{"formula": "Fe5Co3Pt2(101) surface", "sg": "No. 123", "case": "10.8 Å film", "xc": "HSE06", "workfunction [eV]": 4.21}
{"formula": "MgZrPd2(110) surface", "sg": "No. 225", "case": "4.6 Å film", "xc": "mBEEF", "workfunction [eV]": 3.88}
{"formula": "ZrNb2Mo2", "case": "thin film exposing the (001) face, about 9 Å thick (on the ordered crystal's own axes)", "xc": "HSE06", "workfunction [eV]": 4.55}
{"formula": "BaMgAu2Ga", "sg": "I-4m2", "case": "(100) surface, 6.6 Å film", "xc": "HSE06", "workfunction [eV]": 3.14}
{"formula": "BaCu2Al", "case": "thin film exposing the (11-20) face, about 13 Å thick (on the ordered crystal's own axes), with La for the outermost Ba", "xc": "MGGAC", "workfunction [eV]": 3.92}
{"formula": "Ta2WMo3N4(110) surface", "sg": "No. 99", "case": "6.4 Å film", "xc": "HSE06", "workfunction [eV]": 3.61}
{"formula": "NaCd4As3(11-20) surface", "sg": "No. 166", "case": "11.1 Å film", "xc": "SOGGA", "workfunction [eV]": 4.40}
{"formula": "Co2Pt2NiAl(110) surface", "sg": "No. 99", "case": "7.6 Å film", "xc": "HSE03", "workfunction [eV]": 4.74}
{"formula": "Sc6Se5(110) surface", "sg": "No. 12", "case": "10.8 Å film", "xc": "r2SCAN", "workfunction [eV]": 2.96}
{"formula": "TiPt", "case": "thin film exposing the (110) face, about 8 Å thick, with Pd for the outermost Pt", "xc": "HISS", "workfunction [eV]": 4.13}
{"formula": "Sc6NiZn5", "sg": "Cmmm", "case": "(010) surface, 6.9 Å film", "xc": "HISS", "workfunction [eV]": 4.10}
{"formula": "Bi2Te3 (dibismuth tritelluride)", "case": "Cl_Te (site 2 of 3) in a sheet, 1 in 18", "xc": "r2SCAN", "remark": "doubtful", "workfunction [eV]": 4.09}
{"formula": "Au3Ag2Sn2(110) surface", "sg": "No. 12", "case": "7.6 Å film", "xc": "HSE06", "remark": "doubtful: the cells may differ in a second way, such as a distortion that only some of them made, so their differences needn't come from the stated change", "workfunction [eV]": 4.44}
{"formula": "Hf2IrCo2", "case": "thin film exposing the (100) face, about 10 Å thick (on the ordered crystal's own axes), with Ru for the outermost Co", "xc": "r2SCAN", "workfunction [eV]": 3.84}
{"formula": "TiTa2WN4(11-20) surface", "sg": "No. 156", "case": "4.3 Å film", "xc": "PBEsol", "workfunction [eV]": 4.16}
{"formula": "Cr", "sg": "Im-3m", "case": "(311) surface, 6.4 Å film", "xc": "HLE17", "workfunction [eV]": 4.32, "measured": "Cr (Im-3m): work function 4.5 eV (in vacuum)"}
{"formula": "Ca5Zn4Ga(110) surface", "sg": "No. 123", "case": "10.2 Å film", "xc": "r2SCAN+SOC", "workfunction [eV]": 3.07}
{"formula": "MgTiNi", "sg": "P4/nmm", "case": "(100) surface, 4.5 Å film", "xc": "PBEsol", "workfunction [eV]": 3.77}
{"formula": "Co5Ni2", "case": "thin film exposing the (001) face, about 11 Å thick ({210} on the underlying cubic axes), with Ru for the outermost Co", "xc": "PBEsol", "workfunction [eV]": 4.37}
{"formula": "Ti2Rh3Cu(10-10) surface", "sg": "No. 164", "case": "11.1 Å film", "xc": "SOGGA", "workfunction [eV]": 4.09}
{"formula": "RhSn(11-20) surface", "sg": "No. 194", "case": "7.8 Å film", "xc": "r2SCAN", "workfunction [eV]": 4.42}
{"formula": "BaCu4P2(10-11) surface", "sg": "No. 166", "case": "6.9 Å film", "xc": "HSE06", "remark": "doubtful: the cells may differ in a second way, such as a distortion that only some of them made, so their differences needn't come from the stated change", "workfunction [eV]": 1.47}
{"formula": "Si2CGe(010) surface", "sg": "No. 12", "case": "7.0 Å film", "xc": "r2SCAN", "workfunction [eV]": 4.94}
{"formula": "PtPd6Au2(100) surface", "sg": "No. 12", "case": "4.2 Å film", "xc": "HSE06", "workfunction [eV]": 5.03}
{"formula": "NbNi2Sn(110) surface", "sg": "No. 225", "case": "10.8 Å film", "xc": "HSE06", "workfunction [eV]": 4.65}
{"formula": "TiSi (titanium monosilicide)", "sg": "No. 63", "case": "(010) slab, 4.7 Å film", "xc": "LDA", "workfunction [eV]": 3.92}
{"formula": "Mn2Ga5(100) surface", "sg": "No. 127", "case": "4.3 Å film", "xc": "r2SCAN", "workfunction [eV]": 4.22}
{"formula": "Hf4MoPd3(110) surface", "sg": "No. 123", "case": "11.5 Å film", "xc": "HSE06", "workfunction [eV]": 4.03}
{"formula": "MgZrAg", "case": "thin film exposing the (110) face, about 12 Å thick (on the ordered crystal's own axes)", "xc": "r2SCAN", "workfunction [eV]": 3.98}
{"formula": "BaAu2InSn(110) surface", "sg": "No. 129", "case": "4.9 Å film", "xc": "PBEsol", "workfunction [eV]": 3.50}
{"formula": "VTe5", "case": "Br substituting for Te (6-fold site) in a sheet, 1 in 30", "xc": "LDA", "workfunction [eV]": 4.64}
{"formula": "TiPd3(100) surface", "sg": "No. 139", "case": "5.8 Å film", "xc": "HSEsol", "workfunction [eV]": 4.48}